Calculations on substitutional Si on the Ga site in AgCuInGaTe4 (I-4) with r2SCAN+rVV10 with HSE06 band edges yield a transition level above valence band (+1/0) of 1.10 eV and a transition level below conduction band (+1/0) of 0.01 eV.
Calculations on an O vacancy defect in larnite (calcium orthosilicate) (site 4e at 0.15 0.17 0.14) with DD-RSH-CAM yield a transition level above valence band (+2/0) of 5.23 eV, a transition level below conduction band (+2/0) of 3.32 eV, a transition level above valence band (0/-1) of 7.75 eV, a transition level below conduction band (0/-1) of 0.81 eV, a transition level above valence band (-1/-2) of 8.43 eV and a transition level below conduction band (-1/-2) of 0.13 eV.
Calculations on an Au vacancy defect in AuAsO4 (C2/c) with r2SCAN with HSE06 band edges yield a transition level above valence band (+1/-1) of 1.80 eV, a transition level below conduction band (+1/-1) of 1.92 eV, a transition level above valence band (-1/-2) of 3.08 eV, a transition level below conduction band (-1/-2) of 0.64 eV, a transition level above valence band (-2/-3) of 3.53 eV and a transition level below conduction band (-2/-3) of 0.19 eV.
With HSE06, we obtain for substitutional Mg on the In site in Ba3In2P4 (C2/c) a transition level above valence band (+1/-1) of 0.22 eV and a transition level below conduction band (+1/-1) of 1.60 eV.
With DD-RSH-CAM, we obtain for O vacancy in Y3TaO7 (Cmcm) (site 16h at 0.2 0.38 0.53) (remark: The perfect crystal gains by a distortion that a defect or a carrier set off in another calculation, so it is probably unstable at 0 K, and these numbers are for the undistorted form) a transition level above valence band (+2/0) of 4.81 eV, a transition level below conduction band (+2/0) of 1.65 eV, a transition level above valence band (0/-1) of 4.87 eV, a transition level below conduction band (0/-1) of 1.59 eV, a transition level above valence band (-1/-2) of 5.11 eV and a transition level below conduction band (-1/-2) of 1.35 eV.
Calculations on the As-Cl pair (As_Si–Cl_C) in 4H-carborundum with HSE06 (remark: As_Si–Cl_C(+4) may not be converged) yield a transition level above valence band (+4/+3) of 0.21 eV and a transition level below conduction band (+4/+3) of 2.93 eV.
With r2SCAN, we obtain for Ca on Ga's site next to a vacancy of Ga in beta-Ga2O3 (C2/m) (remark: Ca_Ga–v_Ga(0) can rearrange into a lower defect; Ca_Ga–v_Ga can rearrange into a lower defect) a transition level above valence band (0/-1) of 1.41 eV.
Calculations on substitutional F on the O site in palmierite-type tribasic barium phosphate (site 6c at 0 0 0.33) with HSE06 yield a transition level above valence band (+1/-1) of 4.76 eV and a transition level below conduction band (+1/-1) of 2.24 eV.